{"compound": "interstitial O at the Σ3 (111)[1-10] symmetric tilt grain boundary in fluorite NiSi2", "system": "solute at its minimum-energy site, area per solute 0.88 nm²", "method": "DFT (r2SCAN)", "shortest O-Si distance from the solute [Å]": 1.59, "net atomic charge of the O solute (Bader) [e]": -1.71, "O solute Voronoi volume [Å3]": 19.2}